DFT results

An In atom (bonded to 5 O; to 6 O without the defect; 3.99 Å from the defect) at an O vacancy (charge +2; the missing O was bonded to 2 In and 2 Ga; nearest metals In at 2.1 Å, Ga at 2.2 Å, In at 2.2 Å, Ga at 2.5 Å and Ga at 3.7 Å) in amorphous InGaO_x (In/Ga = 2/1) was studied in r2SCAN (remark: such values missed their lab check, which had only other elements; a learned potential made the glass), where its ¹¹⁵In nuclear quadrupole coupling constant (C_Q) equals 355 MHz and its quadrupolar asymmetry equals 0.69. Within HSE06 on r²SCAN geometries, an In atom (bonded to 5 O at 2.07 to 2.15 Å) (the higher in coupling of 2 such) in amorphous InZnO_x (In/Zn = 5/1) (defect-free, quenched sample 4) (remark: such values missed their lab check, which had only other elements; a learned potential made the glass) is found to have a ¹¹⁵In nuclear quadrupole coupling constant (C_Q) of 234 MHz. Within HSE06 on r²SCAN geometries, an In atom (bonded to 4 O; to 5 O without the defect; 2.78 Å from the defect) at an O vacancy (charge +2; the missing O was bonded to 3 In and 1 Zn; nearest metals In at 2.3 Å, Zn at 2.4 Å, In at 2.7 Å, In at 2.8 Å and In at 3.0 Å) in amorphous InZnO_x (In/Zn = 2/1) (remark: such values missed their lab check, which had only other elements; a learned potential made the glass; includes a lasting rearrangement of the glass) is found to have a ¹¹⁵In nuclear quadrupole coupling constant (C_Q) of -281 MHz. Within HSE06 on r²SCAN geometries, an In atom (bonded to 6 O at 2.15 to 2.30 Å) in non-crystalline In2O3 (defect-free, quenched sample 5) (remark: such values missed their lab check, which had only other elements; a learned potential made the glass) is found to have a ¹¹⁵In nuclear quadrupole coupling constant (C_Q) of -94 MHz. An In atom (neighbours O at 2.09, 2.10, 2.28 and 2.29 Å; H at 1.91 Å; nearest metal Ga at 3.19 Å; 1.91 Å from the defect) at an O vacancy holding one H (charge +1; as H on metal; the missing O was bonded to 4 In; nearest metals In at 2.1 Å, In at 2.2 Å, In at 2.6 Å, In at 2.6 Å and In at 3.7 Å) in amorphous In-Ga-Zn oxide (In:Ga:Zn = 3:1:1) was studied in LAK on r²SCAN geometries (remark: such values missed their lab check, which had only other elements; a learned potential made the glass), where its ¹¹⁵In nuclear quadrupole coupling constant (C_Q) equals -272 MHz and its quadrupolar asymmetry equals 0.77. An In atom (bonded to 6 O at 2.01 to 2.37 Å) in amorphous In-Ga-Zn oxide (In:Ga:Zn = 2:3:1) (defect-free, quenched sample 6) was studied in HSE06 on r²SCAN geometries (remark: such values missed their lab check, which had only other elements; a learned potential made the glass), where its ¹¹⁵In nuclear quadrupole coupling constant (C_Q) equals -327 MHz. An In atom (bonded to 6 O; 3.81 Å from the defect) at interstitial H (charge +1; as a hydroxyl; nearest metals In at 2.4 Å, In at 2.6 Å, In at 2.7 Å, In at 2.8 Å and In at 3.1 Å) in amorphous mixed oxide of indium, gallium and zinc in the atomic proportions 10:1:1 was studied in r2SCAN (remark: such values missed their lab check, which had only other elements; a learned potential made the glass; the sign means little, as η is near 1), where its ¹¹⁵In nuclear quadrupole coupling constant (C_Q) equals 212 MHz and its quadrupolar asymmetry equals 0.90. An In atom (bonded to 6 O; 3.97 Å from the defect) at an O vacancy (charge 0; the missing O was bonded to 1 In and 2 Ga; nearest metals In at 1.7 Å, Ga at 1.8 Å, Ga at 2.6 Å, Ga at 3.1 Å and In at 3.8 Å) in amorphous mixed oxide of indium, gallium and zinc in the atomic proportions 3:2:1 was studied in HSE06 on r²SCAN geometries (remark: such values missed their lab check, which had only other elements; a learned potential made the glass), where its ¹¹⁵In nuclear quadrupole coupling constant (C_Q) equals -137 MHz.